r²SCAN+rVV10 predicts that Na2HgCdBr6 (space group R3) has a hole effective mass m$_{h}$* in the (001) plane of 2.4 m0 and a hole effective mass along the c axis of 1.7 m0.

r²SCAN+rVV10 gives Mg$_{2}$AuInSe$_{4}$ (space group No. 121) a hole effective mass m$_{h}$* in the (001) plane of 0.87 m0 and a hole effective mass along the c axis of 1.7 m0.